V5WMo4 (space group P4/mmm) | r2SCAN | optical dielectric constant (real part, 633 nm) -0.60 | imaginary relative permittivity (2nk) at 633 nm 27